r2SCAN+rVV10 run on Hf(OtBu)4 adsorbed on W(110), with half a layer of O in threefold hollows (2×1), coverage 0.59 per nm², intact (remark: at best metastable, as a reacted form is lower in r2SCAN+rVV10) finished: shortest bond from adsorbate O to surface W = 2.30 Å, shortest bond from adsorbate Hf to surface O = 2.12 Å, largest change in Hf-O bond length on adsorption = 0.320 Å, largest change in C-O bond length on adsorption = 0.063 Å, largest change in C-C bond length on adsorption = -0.016 Å
r²SCAN run on monoclinic HfO2 (P21/c), Al on Hf's site next to a vacancy of O, charge -1, on the O site with 4 Hf at 2.14 to 2.25 Å, atom: O with 1 Al at 1.85 Å and 2 Hf at 2.03 to 2.13 Å, 1.9 Å from the defect (remark: the vacancy's electrons may be shared out unevenly) finished: Bader charge of O (ground state) = -1.41 e, change in the Bader charge of O (from the perfect crystal) = -0.12 e
r2SCAN+rVV10 run on GaN in the flat-layer P6_3/mmc-type hexagonal structure (planarity imposed), 16.7% of cation sites occupied by Y, clamped to the wurtzite phase's (0001) plane at 0% biaxial strain, one quasi-random Ga40Y8N48 cell (remark: not checked against measurements) finished: lattice constant a = 3.284 Å, lattice constant c = 5.136 Å
r2SCAN with HSE06 band edges run on paratellurite (tellurium dioxide), P on the Te site, in the growth that favours it most, with chemical potentials relative to the elements of -4.32 eV for P and 0 eV for Te (remark: not checked against measurements) finished: formation energy with Fermi level at valence band top (charge +1) = -0.29 eV, formation energy with Fermi level at valence band top (charge 0) = 2.00 eV, formation energy with Fermi level at valence band top (charge -1) = 4.47 eV, formation energy with Fermi level in mid gap = 1.80 eV
a mean-field microkinetic model on rev-vdW-DF2 (worse than guessing on published processes) run on thermal atomic layer deposition of NiSi from NiCl₂ followed by SiH₄ on the mixed Ni/Si-terminated NiSi(111) surface, doses: 10 Pa for 2 s then 100 Pa for 10 s, with 5 s purges (remark: this model missed its lab check; growth from the precursor alone may be false; some by-products' volatility is assumed; rests on which adsorbates are assumed to crowd each other; the precursor would condense; the film may be impure; by-products leave only because the model's crowding weakens their binding; a dose's limit may be the assumed depth at some temperatures; near this end, growth may be false, as a reactant would probably just condense) finished: lowest temperature of the ALD window (scanned from 50 to 400 °C) = 200 °C, highest temperature of the ALD window (scanned from 50 to 400 °C) = 225 °C
r2SCAN+rVV10 run on one K atom on free-standing monolayer graphene with three missing atoms forming a trivacancy, where it lands, in a periodic sheet of 69 atoms finished: work function (on the atom's side) = 3.19 eV
HSE06 + one-dimensional multiphonon theory run on quartz (silica) (P3₂21), H interstitial neighboring Ga on the Si site, net spin 1 μB at charge -1 and 0 μB at charge -2, in a metastable form at charge -2 (remark: it has rearranged away from the named sites; one charge is never the lowest (negative U); the pair isn't bound at some charges; the repulsion is overstated; such values missed their lab check badly, and real capture can be far faster) finished: direct multiphonon capture cross-section at 300 K (electron capture at charge -1) = 3e-20 cm², direct multiphonon capture cross-section at 150 K (electron capture at charge -1) = 3e-23 cm², direct multiphonon capture cross-section at 450 K (electron capture at charge -1) = 6.2e-19 cm², direct multiphonon capture coefficient at 300 K (electron capture at charge -1) = 5e-13 cm³/s, activation energy of the capture cross-section near 300 K (electron capture at charge -1) = 0.21 eV
detailed balance with unit sticking on optB88-vdW//rev-vdW-DF2 run on CH3NH2 adsorbed on Ir(111) (remark: the same calculation in rev-vdW-DF2 missed its lab check on binding energies) finished: log10 of the desorption rate constant in s⁻¹ (200 °C) = 1.8, log10 of the desorption rate constant in s⁻¹ (300 °C) = 4.4, log10 of the desorption rate constant in s⁻¹ (400 °C) = 6.2